Computed values

WMo2CrC4 (space group Imm2) was studied in OFR2 (remark: doubtful: it includes the strain energy of another functional's geometry), where its ΔHf equals -0.17 eV atom⁻¹.

The neutral Ni vacancy (next to 8 Ni and 4 Sn) in InNi6Sn (space group P4/mmm) (calculated in a cell of 32 atoms) was studied in DFT-PBEsol, where its D(E) averaged from about 0.4 eV below to about 0.4 eV above EF equals 1.121 states/eV per atom, its spin polarization near the Fermi level equals -10.81 % and its largest local spin magnetic moment μ_spin equals 0.137 μB.

The (10-10) surface of MgPb2Se3 (space group P-3m1) (7.2 Å thick film) was studied in SG4, where its conduction band minimum below the vacuum level equals 3.67 eV.

The (1 1 0) surface of GeRu2Ti (space group Fm-3m) (10.6 Å thick film) was studied in r²SCAN+SOC, where its E_vac − EF equals 4.34 eV.